Simulation summary

Within r2SCAN+rVV10, Ni2Ag3 (R-3m) (on the lattice of Pt2Ag3) is found to have a density of electronic states g(E) within roughly 0.2 eV on either side of the Fermi level of 0.758 states/eV per atom, a spin polarization near the Fermi level of -63.40 % and a highest spin magnetic moment among all atomic sites of 0.916 μ_B.